Computed values

At the optB88-vdW level, ordered CuIn₀.₅Al₀.₅STe₀.₅Se₀.₅ (No. 1) (periodic 1/1 multilayer) shows an electron effective mass m* of 0.11 m_e.

According to PBEsol, IrRhGe₂ (No. 14) (periodic 2/2 multilayer) has an atomic volume of 15.1 Å³ per atom.